DFT results

InGaZnO4 with an amorphous structure, O atom (bonded to 1 In and 3 Ga at 1.89 to 2.36 Å), defect-free, quenched sample 6 by HSE06 on r2SCAN geometries (remark: such values missed their lab check; a learned potential made the glass) → ¹⁷O quadrupolar coupling constant C_Q -3.31 MHz
α-aluminium oxide [No. 167], Sb_Al center, neutral, 1e20 defects/cm³, averaged over directions by HSE06 (partly with r2SCAN force constants) + T-matrix and Boltzmann transport (remark: the same calculation in r2SCAN missed its lab check; may not be converged in the phonon mesh) → κ_lat at room temperature with the defects modeled as pure mass disorder 28.7 W/(m K), LTC at room temperature with the defect modelled solely by changes in interatomic force constants 30.6 W/(m K)